Computed values

BaSrTa2O7 (001) (space group No. 71), terminated by Ba over 2 O, from the bulk band edges
functional: DFT (r2SCAN)
E_vac − E_CBM: 1.68 eV

Sc2Zr2O7 (001) (space group No. 12), terminated by a half-occupied layer of Sc over 2 O, from the bulk band edges
functional: DFT (r2SCAN)
E_vac − E_CBM: 1.81 eV

Cd(NH3)2B6O10N2H6 (010) (space group No. 43), terminated by H over 2 H, N, H, H and N, from the bulk band edges
functional: hybrid DFT (HSE06)
E_vac − E_CBM: -1.63 eV

ZrPtSn (111) (space group No. 216), terminated by Zr over Pt, from the bulk band edges
functional: hybrid DFT (HSE06)
E_vac − E_CBM: 2.38 eV

TlIn3S5 (001) (space group No. 12), terminated by a half-occupied layer of In over S, from the bulk band edges
functional: hybrid DFT (HSE06)
E_vac − E_CBM: 3.62 eV

La2ZrS5 (011) (space group No. 62), terminated by La over S, from the bulk band edges
functional: hybrid DFT (HSE06)
E_vac − E_CBM: 2.85 eV

NbBr4 (100) (space group No. 12), terminated by Br over Br and 2 Br, from the bulk band edges
functional: r²SCAN+rVV10
E_vac − E_CBM: 5.22 eV

LiLa2HO3 (space group Immm), (011) surface, ending in half a plane of LiH over O, from the bulk band edges
functional: hybrid DFT (HSE06)
E_vac − E_CBM: 2.21 eV

monoclinic InTaO4 (001), terminated by O over O and InTa, from the bulk band edges
functional: DFT (r2SCAN)
E_vac − E_CBM: 3.30 eV

Ba8AgBi5 (space group I-4), (110) surface, ending in half a plane of Ag over Ba, from the bulk band edges
functional: r²SCAN+rVV10
E_vac − E_CBM: 2.51 eV

ScGe2TaO8 (100) (space group No. 119), terminated by O over O and ScGe2TaO4, from the bulk band edges
functional: DFT (r2SCAN)
E_vac − E_CBM: 3.71 eV

W3TeO12 (100) (space group No. 1), terminated by 2 O over O and 2 W, from the bulk band edges
functional: DFT (r2SCAN)
E_vac − E_CBM: 6.83 eV